Calculated properties

* RbK2Cu3As2 (R-3m), P substituting for As, 1 in 8: hybrid DFT (HSE06) (remark: doubtful: it includes the strain energy of another functional's geometry) substitutional energy 0.03 eV